Computed values

We ran r²SCAN on Ga3ZnY in C2, monoclinic and found that its unscreened Drude plasma frequency ħω_p is 3.61 eV, its lowest bare plasma energy over all polarisations is 3.31 eV, its lowest volume plasmon energy E_p is 14.03 eV, its plasmonic figure of merit −ε′/ε″ at 633 nm is 0.08, its solar energy absorption of an opaque layer is 38 % and its luminous transmittance of a 10 nm thick film is 16 %. When AgMg2La in Cmcm, orthorhombic is calculated with r²SCAN, the unscreened Drude plasma frequency ħω_p is 3.37 eV, the lowest bare plasma energy over all polarisations is 3.05 eV, the lowest volume plasmon energy E_p is 10.69 eV, the plasmonic figure of merit −ε′/ε″ at 633 nm is 0.63, the solar energy absorption of an opaque layer is 34 % and the luminous transmittance of a 10 nm thick film is 25 %. We ran r²SCAN on Sr2Pt3CuSb4 in P-4m2 and found that its unscreened Drude plasma frequency ħω_p is 4.11 eV, its lowest bare plasma energy over all polarisations is 3.24 eV, its lowest volume plasmon energy E_p is 13.76 eV, its plasmonic figure of merit −ε′/ε″ at 633 nm is 0.30, its solar energy absorption of an opaque layer is 44 % and its luminous transmittance of a 10 nm thick film is 46 %. When Ag2Pd7Y3 in R-3m, rhombohedral is calculated with r²SCAN, the unscreened Drude plasma frequency ħω_p is 3.06 eV, the lowest bare plasma energy over all polarisations is 2.91 eV, the lowest volume plasmon energy E_p is 8.44 eV, the plasmonic figure of merit −ε′/ε″ at 633 nm is 0.23, the solar energy absorption of an opaque layer is 38 % and the luminous transmittance of a 10 nm thick film is 23 %. When Zn2NiZr in F-43m, cubic is calculated with r²SCAN, the unscreened Drude plasma frequency ħω_p is 3.03 eV, the lowest volume plasmon energy E_p is 15.27 eV, the interband absorption onset energy is 0.37 eV, the plasmonic figure of merit −ε′/ε″ at 633 nm is 0.07, the solar energy absorption of an opaque layer is 46 % and the luminous transmittance of a 10 nm thick film is 32 %. We ran r²SCAN on Al2FeMgLa in P4/mmm, tetragonal and found that its unscreened Drude plasma frequency ħω_p is 2.51 eV, its lowest bare plasma energy over all polarisations is 2.43 eV, its lowest volume plasmon energy E_p is 13.03 eV, its solar energy absorption of an opaque layer is 51 %, its luminous transmittance of a 10 nm thick film is 25 % and its width of the hyperbolic region is 0.00 eV. When Pb3Ba in R-3m, rhombohedral is calculated with r²SCAN, the unscreened Drude plasma frequency ħω_p is 4.06 eV, the lowest bare plasma energy over all polarisations is 2.91 eV, the plasmonic figure of merit −ε′/ε″ at 633 nm is 0.45, the solar energy absorption of an opaque layer is 32 %, the luminous transmittance of a 10 nm thick film is 24 % and the avg. Im ε_inter for λ from 800 to 2500 nm is 46. We ran r²SCAN on Cu2Pd6Sb in C2/m, monoclinic and found that its unscreened Drude plasma frequency ħω_p is 4.49 eV, its lowest bare plasma energy over all polarisations is 4.38 eV, its plasmonic figure of merit −ε′/ε″ at 633 nm is 0.63, its solar energy absorption of an opaque layer is 33 %, its luminous transmittance of a 10 nm thick film is 30 % and its width of the hyperbolic region is 0.00 eV. We ran r²SCAN on Zn10AuAg4 in C2/m, monoclinic and found that its unscreened Drude plasma frequency ħω_p is 7.93 eV, its lowest bare plasma energy over all polarisations is 7.60 eV, its lowest volume plasmon energy E_p is 9.64 eV, its plasmonic figure of merit −ε′/ε″ at 633 nm is 2.1, its solar energy absorption of an opaque layer is 18 % and its luminous transmittance of a 10 nm thick film is 30 %. When Bi2SnIn6 in Amm2, orthorhombic is calculated with r²SCAN+rVV10, the unscreened Drude plasma frequency ħω_p is 4.84 eV, the lowest bare plasma energy over all polarisations is 4.66 eV, the lowest volume plasmon energy E_p is 11.49 eV, the plasmonic figure of merit −ε′/ε″ at 633 nm is 0.73, the solar energy absorption of an opaque layer is 23 % and the luminous transmittance of a 10 nm thick film is 12 %. When TiHf2 in Pnma, orthorhombic is calculated with r²SCAN, the unscreened Drude plasma frequency ħω_p is 2.03 eV, the lowest bare plasma energy over all polarisations is 1.94 eV, the lowest volume plasmon energy E_p is 16.43 eV, the plasmonic figure of merit −ε′/ε″ at 633 nm is 0.02, the solar energy absorption of an opaque layer is 39 % and the luminous transmittance of a 10 nm thick film is 17 %. We ran r²SCAN on Mg5Ag2 in C2/c and found that its unscreened Drude plasma frequency ħω_p is 6.27 eV, its lowest bare plasma energy over all polarisations is 5.93 eV, its lowest volume plasmon energy E_p is 9.78 eV, its plasmonic figure of merit −ε′/ε″ at 633 nm is 1.5, its solar energy absorption of an opaque layer is 19 % and its luminous transmittance of a 10 nm thick film is 20 %.